Computed values

[r2SCAN meta-GGA] Hf3TiN4 (hafnium titanium nitride) [R-3m, no. 166]: ΔR between polarizations at 633 nm = 1 points, average interband ε2 from 800 to 2500 nm = 19.8, average C_abs/V of a small sphere in water (λ = 700–1350 nm) = 0.94 μm² per μm³, average C_abs/V of a small sphere in water (λ = 400–700 nm) = 61.4 μm² per μm³
[r2SCAN meta-GGA] Sc4Se3S [R-3m, no. 166]: ΔR between polarizations at 633 nm = 4 points, average interband ε2 from 800 to 2500 nm = 18.6, average C_abs/V of a small sphere in water (λ = 700–1350 nm) = 8.1 μm² per μm³, average C_abs/V of a small sphere in water (λ = 400–700 nm) = 39.0 μm² per μm³
[r2SCAN meta-GGA] SmTaN2 [P63/mmc]: ΔR between polarizations at 633 nm = 6 points, average interband ε2 from 800 to 2500 nm = 13.5, average C_abs/V of a small sphere in water (λ = 700–1350 nm) = 3.06 μm² per μm³, average C_abs/V of a small sphere in water (λ = 400–700 nm) = 17.8 μm² per μm³
[r2SCAN+rVV10] AgMg3Se4 (silver magnesium selenide) [Pm-3m, no. 221]: ΔR between polarizations at 633 nm = 0 points, color coordinate difference a* − b* = 21.5
[r2SCAN meta-GGA] Mo2Y2O7 pyrochlore: ΔR between polarizations at 633 nm = 0 points
[r2SCAN meta-GGA] Y4CI5 [C2/m, no. 12]: ΔR between polarizations at 633 nm = 13 points
[r2SCAN meta-GGA] DyTh3Pd12 [P4/mmm]: ΔR between polarizations at 633 nm = 0 points, average interband ε2 from 800 to 2500 nm = 5.1, average C_abs/V of a small sphere in water (λ = 700–1350 nm) = 2.0 μm² per μm³, average C_abs/V of a small sphere in water (λ = 400–700 nm) = 7.6 μm² per μm³
[r2SCAN meta-GGA] Pm2SCl2 [R-3m, no. 166]: ΔR between polarizations at 633 nm = 8 points